LuScAg4O8 [I-4, No. 82] | TM (remark: doubtful: it includes the strain energy of another functional's geometry) | alloy formation enthalpy from the I41/a parent compounds ScAg2O4 and LuAg2O4: 1.454 meV per atom